Simulation summary

- brucite-type CdH₂O₂, +4.5% axial strain along [11-20] at fixed cross-section: r2SCAN+rVV10 ⟨dNN⟩ 1.238 angstrom, minimum first-shell distance around O 0.970 angstrom, distance from oxygen to the furthest atom in its first coordination sphere 0.970 angstrom
- Ca₂SO (No. 123), keeping the Cd₂SO lattice: DFT (PBEsol) ⟨dNN⟩ 2.501 angstrom, ⟨d⟩ from the Ca site to its 6 NNs 2.541 angstrom
- ordered NaCl₀.₈Br₀.₂ (No. 166), ε_biax = -2.25% in the (0001) plane, all other strains zero: DFT (PBEsol) ⟨dNN⟩ 2.777 angstrom, minimum first-shell distance around Na 2.766 angstrom, distance from sodium to the furthest atom in its first coordination sphere 2.873 angstrom
- CoWP (No. 62), [001], [100] shear strain component = +5.4%: DFT (PBEsol) ⟨dNN⟩ 2.236 angstrom, minimum first-shell distance around Co 2.162 angstrom, distance from cobalt to the furthest atom in its first coordination sphere 2.338 angstrom
- bazirite (barium zirconium silicate), keeping the BaTiSi₃O₉ lattice: DFT (PBE) ⟨dNN⟩ 1.728 angstrom, ⟨d⟩ from the Zr site to its 6 NNs 2.071 angstrom
- HfCrN₂ (No. 123), keeping the TiCrN₂ lattice: DFT (PBEsol) ⟨dNN⟩ 2.066 angstrom, ⟨d⟩ from the Hf site to its 6 NNs 2.075 angstrom
- HfSiC2 (P3m1), +2% uniaxial strain along [0001], other dimensions held: DFT (PBEsol) ⟨dNN⟩ 1.959 angstrom, minimum first-shell distance around Hf 2.084 angstrom, distance from hafnium to the furthest atom in its first coordination sphere 2.248 angstrom
- ordered LuIn₀.₅Ga₀.₅O₃ (No. 187): DFT (PBE) ⟨dNN⟩ 2.064 angstrom, lattice parameter a 3.538 angstrom, c-axis lattice parameter 11.95 angstrom, ⟨d⟩ from the Lu site to its 6 NNs 2.255 angstrom
- YFe2 (P63/mmc), +2.25% biaxial strain in the (0001) plane, other dimensions held: DFT (PBEsol) ⟨dNN⟩ 2.675 angstrom, minimum first-shell distance around Y 2.973 angstrom, distance from yttrium to the furthest atom in its first coordination sphere 3.151 angstrom
- ordered Ba₀.₅Sr₀.₅HfO₃ (No. 225), ε_biax = +1.6% in the (110) plane, all other strains zero: DFT (PBEsol) ⟨dNN⟩ 2.251 angstrom, minimum first-shell distance around O 2.080 angstrom, distance from oxygen to the furthest atom in its first coordination sphere 2.096 angstrom
- ZrSnSe3Te, sheet, +3% biaxial strain in its plane: DFT (PBEsol) ⟨dNN⟩ 2.709 angstrom, out-of-plane distance between the outermost atoms 3.403 angstrom, minimum first-shell distance around Sn 2.745 angstrom, distance from tin to the furthest atom in its first coordination sphere 3.061 angstrom
- AlBN₂ (No. 26), +3% axial strain along [100] at fixed cross-section: DFT (PBEsol) ⟨dNN⟩ 1.672 angstrom, minimum first-shell distance around Al 1.860 angstrom, distance from aluminum to the furthest atom in its first coordination sphere 1.901 angstrom